DFT results

compound, symmetry, method, remark, result
Cu3LiK2F12, C2, HSE06 hybrid DFT, -, calculated least direct gap 3.07 eV
Sr3Ce2ZrN6, C2/m, HSE06 hybrid DFT, -, calculated least direct gap 1.87 eV; calculated band gap with spin-orbit coupling 1.82 eV
C20H12Br2N2, P-1, HSE06 hybrid DFT, -, calculated least direct gap 3.38 eV; calculated band gap with spin-orbit coupling 3.28 eV
InNaK2As2, Ibam, HSE06 hybrid DFT, -, calculated least direct gap 1.42 eV; calculated band gap with spin-orbit coupling 1.38 eV
InTbSr2S5, Cmc2_1, HSE06 hybrid DFT, 4f levels left out, calculated least direct gap 2.80 eV
Pt3Ca2O8, R-3m, HSE06 hybrid DFT, -, calculated least direct gap 3.08 eV; calculated band gap with spin-orbit coupling 2.98 eV; calculated least direct gap with spin-orbit coupling 3.14 eV
Gd3AlVS7, P63, r2SCAN meta-GGA, -, calculated least direct gap 1.29 eV
Y4GeTe4, C2/m, HSE06 hybrid DFT, -, calculated least direct gap 0.93 eV; calculated band gap with spin-orbit coupling 0.00 eV
C5H5N6NaO, P2_1/c, HSE06 hybrid DFT, -, calculated least direct gap 4.54 eV; calculated band gap with spin-orbit coupling 4.54 eV
OsKOF4, C2/m, HSE06 hybrid DFT, -, calculated least direct gap 2.57 eV
BaTeF6, Fdd2, HSE06 hybrid DFT, -, calculated least direct gap 7.15 eV; calculated band gap with spin-orbit coupling 6.91 eV; calculated least direct gap with spin-orbit coupling 6.91 eV
Eu5Li2O8, C2/m, HSE06 hybrid DFT, -, calculated least direct gap 0.54 eV
SnBiAgTe3, P2_1/m, HSE06 hybrid DFT, -, calculated least direct gap 1.15 eV; calculated band gap with spin-orbit coupling 0.56 eV; calculated least direct gap with spin-orbit coupling 0.78 eV
NiFe3Cr2(PO4)6, P1, HSE06 hybrid DFT, -, calculated least direct gap 1.53 eV
CrNaGeS3, P2_1/m, HSE06 hybrid DFT, -, calculated least direct gap 1.90 eV
Re2O13S2, Pbcm, r²SCAN+rVV10, -, calculated least direct gap 2.60 eV; calculated band gap with spin-orbit coupling 2.49 eV